DFT results

1. monoclinic TiHf2S3Se3 (Cm), two-dimensional structure, 1 monolayer: rev-vdW-DF2 ionization energy 5.76 eV
2. cubic ErP(001) (Fm-3m), 5.6-Å-thick slab: DFT-PBEsol (remark: not the ground state) specific surface energy 0.75 J m⁻²
3. trigonal ZnCdTe2 (P3m1), Bi substituting for Cd, 1 out of 9: DFT-PBE (remark: doubtful) total spin moment per cell 0.498 Bohr magnetons, max. atomic spin moment m_s 0.107 Bohr magnetons
4. NiCuAl (F-43m), (110) surface, 5.9 Å film: PET-OMat-S (machine-learned potential) specific surface energy 1.26 J m⁻²
5. vacancy-ordered double perovskite PtCs2I6, Al substituting for Pt, 1 out of 4: DFT (r2SCAN) (remark: doubtful) total spin moment per cell 0.498 Bohr magnetons, max. atomic spin moment m_s 0.032 Bohr magnetons
6. orthorhombic InMgBa2Ge2 (Pmm2), Mn substituting for Mg, 1 out of 4: DFT-PBEsol lattice constant a 4.562 angstrom, length of lattice vector b 4.950 angstrom, c 7.922 angstrom, mean distance between the dopant and its 3 nearest neighbours 2.491 angstrom, change in cell volume per atom -1.567 %
7. cubic CoSbS(001) (P213), 11.5-Å-thick slab: DFT (r2SCAN) E_vac − E_CBM 4.56 eV
8. monoclinic GaAlW2B2 (C2), Ge substituting for Al, 1 out of 5: r2SCAN+SOC (remark: doubtful: it includes the strain energy of another functional's geometry) ΔE_sub 1.38 eV